Calculated properties

Q: What does r²SCAN+rVV10 give for CdSnGeBr6 (space group P-31c)?
A: The average partial charge on cadmium by Bader partitioning is 1.09 e, the average partial charge on tin by Bader partitioning is 1.23 e, the average partial charge on germanium by Bader partitioning is 1.02 e and the average partial charge on bromine by Bader partitioning is -0.56 e.

Q: What does DFT (r2SCAN) give for ZnPt6Ni8 (space group P-1, No. 2)?
A: The average partial charge on nickel by Bader partitioning is 0.30 e, the average partial charge on platinum by Bader partitioning is -0.50 e and the average partial charge on zinc by Bader partitioning is 0.61 e.

Q: What does DFT (r2SCAN) give for Au3Nb12Ta (space group Pmmm, No. 47)?
A: The average partial charge on tantalum by Bader partitioning is -0.43 e, the average partial charge on niobium by Bader partitioning is 0.49 e and the average partial charge on gold by Bader partitioning is -1.81 e.

Q: What does DFT (r2SCAN) give for HfYP2 (space group R-3m, No. 166)?
A: The average partial charge on yttrium by Bader partitioning is 1.77 e, the average partial charge on hafnium by Bader partitioning is 1.88 e and the average partial charge on phosphorus by Bader partitioning is -1.82 e.